crystal, space group, theory, remark, result
trigonal Fe2MgBa3O9, P-3m1, r2SCAN+U, -, incompressibility 122 GPa
hexagonal IrZr6As2, P-62m, r²SCAN, "metallic, and in good metals electrons carry most of the heat", K/μ 1.96; longitudinal sound velocity 5.26 km s⁻¹; transverse wave speed cT 2.90 km s⁻¹; average sound velocity 3.23 km s⁻¹; Debye temperature θD 354 K; minimum lattice thermal conductivity 0.83 W/m-K
orthorhombic Mn2PbCaF8, Cmmm, r2SCAN+U, -, absolute local spin moment on Mn including SOC 4.23 μB
orthorhombic VZnTlF6, Imma, r2SCAN+U shifted to the HSE06 gap, -, static refractive index n(0) 1.58; optical dielectric constant 2.50; refractive index at a wavelength of 589 nm 1.60; long-wavelength refractive-index anisotropy 0.019; birefringence Δn at 589 nm 0.020; Abbe value 52